{"formula": "LiNi7", "sg": "Fm-3m", "xc": "GGA-PBEsol", "C44 [GPa]": 139.5, "highest spin moment of any atom [μ_B]": 0.575, "VRH Poisson's ratio": 0.288, "aggregate compressional wave velocity V_P [km/s]": 6.187, "S-wave velocity of the polycrystalline material [km/s]": 3.373, "Debye temperature Θ_D from the average sound velocity [K]": 514.4}
{"formula": "SrLaFe", "sg": "Cmcm", "xc": "GGA-PBEsol", "mass density [g/cm³]": 4.970, "average nearest-neighbour interatomic distance [angstrom]": 3.011, "lattice constant a [angstrom]": 4.033, "unit-cell parameter b [angstrom]": 24.09, "length of lattice vector c [angstrom]": 3.885, "⟨d⟩ from the Fe site to its 2 NNs [angstrom]": 2.221}
{"formula": "cubic SnIrNb", "sg": "#216", "case": "+1.6% equibiaxial strain in (001)", "xc": "optB86b-vdW", "strain energy per atom [meV/atom]": 8.183, "mean biaxial stress (tension positive) [GPa]": 4.162}
{"formula": "tetragonal GaNi2Mo", "sg": "#123", "xc": "BLYP", "cell volume per atom [Å^3/atom]": 13.3}
{"formula": "orthorhombic ordered Hg0.5Zn0.5S", "sg": "#33", "xc": "HSE", "formation enthalpy [eV atom⁻¹]": -0.61}
{"formula": "monoclinic Ir5Ta", "sg": "#10", "xc": "LDA", "mean density of states in a window of roughly ±0.4 eV centred on E_F [states/eV per atom]": 0.686}
{"formula": "GaPSSe3", "sg": "P1", "case": "+1.5% biaxial strain in the (001) plane", "xc": "GGA-PBEsol", "strain energy per atom [meV/atom]": 0.590, "mean biaxial stress (tension positive) [GPa]": 0.251}
{"formula": "orthorhombic ordered Zn2Ga0.5Al0.5", "sg": "#47", "xc": "LDA", "mean density of states in a window of roughly ±0.2 eV centred on E_F [states/eV per atom]": 0.285}
{"formula": "W2Ni", "sg": "Cmmm", "case": "on the lattice of W2Mo", "xc": "r²SCAN", "average nearest-neighbour interatomic distance [angstrom]": 2.657, "⟨d⟩ from the Ni site to its 8 NNs [angstrom]": 2.719}
{"formula": "rhombohedral InY2N", "sg": "#166", "xc": "AM05", "mean density of states in a window of roughly ±0.2 eV centred on E_F [states/eV per atom]": 0.595, "average electron speed at the Fermi level [10⁵ m/s]": 4.097}
{"formula": "orthorhombic GaPtYCa", "sg": "#38", "xc": "WC", "formation enthalpy [eV atom⁻¹]": -0.81}
{"formula": "CrB-type niobium monoboride", "case": "+4.5% equibiaxial strain in (010)", "xc": "GGA-PBEsol", "wavenumber of the lowest-lying optical phonon at the Brillouin zone centre (negative if imaginary) [cm^-1]": 189.4}
{"formula": "MgSnSe2", "sg": "R-3m", "xc": "r²SCAN", "formation enthalpy [eV atom⁻¹]": -0.87}
{"formula": "trigonal Ga2NAs", "sg": "#156", "xc": "PET-MAD-S 1.6 (machine-learned potential)", "cell volume per atom [Å^3/atom]": 16.7}
{"formula": "tetragonal AgMgCa4", "sg": "#123", "xc": "r²SCAN", "mean density of states in a window of roughly ±0.2 eV centred on E_F [states/eV per atom]": 0.906, "polarization-averaged intraband plasma energy [eV]": 4.543, "Drude ħω_p (ab-plane component) [eV]": 4.637, "free-carrier plasma energy in the c direction [eV]": 4.348, "orientation-averaged ρλ product [10⁻¹⁶ Ω m²]": 14.61, "product of resistivity and electron mean free path in the ab plane [10⁻¹⁶ Ω m²]": 13.86}
{"formula": "monoclinic ordered In0.25Ga0.75P0.5Sb0.5", "sg": "#5", "xc": "r²SCAN", "lattice constant a [angstrom]": 13.05, "unit-cell parameter b [angstrom]": 5.902, "length of lattice vector c [angstrom]": 5.912, "mass density [g/cm³]": 5.120, "average nearest-neighbour interatomic distance [angstrom]": 2.469, "β angle of the conventional unit cell [degrees]": 116.3}
{"formula": "monoclinic AlB3SbAs3", "sg": "#6", "xc": "GGA-PBEsol", "wavenumber of the lowest-lying optical phonon at the Brillouin zone centre (negative if imaginary) [cm^-1]": 66.44}
{"formula": "half-Heusler TiCoSb", "sg": "F-43m", "xc": "r2SCAN-L", "calculated electronic band gap [eV]": 1.09}
{"formula": "Mg2BeHgZn2Te6", "sg": "C2", "xc": "HSE12s", "incompressibility [GPa]": 45}
{"formula": "AgMg3Zn2", "sg": "Amm2", "xc": "LDA", "remark": "without LO-TO splitting", "highest Γ-point phonon frequency [cm^-1]": 330}
{"formula": "cubic ScGd3N", "sg": "#221", "xc": "GGA-PBEsol", "remark": "without LO-TO splitting", "highest Γ-point phonon frequency [cm^-1]": 292}
{"formula": "orthorhombic Zr3B4", "sg": "#71", "xc": "PET-OMAD-S (machine-learned potential)", "incompressibility [GPa]": 183}
{"formula": "monoclinic LaRb3Cl6", "sg": "#12", "xc": "SCAN", "calculated electronic band gap [eV]": 5.53}
{"formula": "tetragonal Al2ZnTi", "sg": "#139", "xc": "GGA-PBEsol", "electrical resistivity at 300 K [μΩ cm]": 19.1}